Simulation summary

Si₂Ti in No. 70, C54 crystal, b axis shortest and c longest, [100](001) shear loading, all stresses but the applied shear relaxed | r2SCAN | true shear stress (at 1.4% shear strain): 1.11 GPa | true shear stress (at 3.5% shear strain): 2.81 GPa | true shear stress (at 7% shear strain): 5.74 GPa | true shear stress (at 10.5% shear strain): 8.71 GPa | true shear stress (at 14% shear strain): 11.4 GPa | true shear stress (at 17.5% shear strain): 13.7 GPa
gaseous CoOI2⁻, anion of: diiodooxocobalt | ωB97M-V//ωB97X-D3(BJ) | ground-state spin multiplicity: 5
surface step MoOCl₄* + Al* → MoOCl₃* + AlCl* on the (321) face of molybdenum | harmonic transition-state theory on rev-vdW-DF2 (remark: this method missed its lab check on barriers; the path may rise further; only an estimate, as no saddle converged; further bonds break past the saddle) | log10 of the forward rate constant in s⁻¹ (200 °C, per site at unit coverages): 9.9 | log10 of the forward rate constant in s⁻¹ (300 °C, per site at unit coverages): 10.3 | log10 of the forward rate constant in s⁻¹ (400 °C, per site at unit coverages): 10.7 | log10 of the backward rate constant in s⁻¹ (300 °C, per site at unit coverages): -0.1
diamond-cubic Ge in Fd-3m, interstitial Ti, net spin 2 μB at charge +2 and 3 μB at charge +1 | HSE06 (remark: from an extrapolated curve; such barriers missed their lab check, and real ones can be far lower) | classical capture barrier from the configuration-coordinate curves (hole capture at charge +1): 0.03 eV